Q: What does Stillinger-Weber (force field) give for HgZnS2 (P63mc)?
A: The lowest optical phonon frequency at Γ (imaginary shown as negative) is 39.04 cm-1.